[r2SCAN] Na2CaSnBr6 in R3, rhombohedral: harmonic average of the effective mass of holes over crystal directions = 4.079 m0
[PET-OMat-S (machine-learned potential)] Cu3Au-type TiPt3, under uniaxial strain of +2% in the [111] direction, other dimensions fixed: E_strain = 7.290 meV atom⁻¹, σ (uniaxial, tension positive) = 7.360 GPa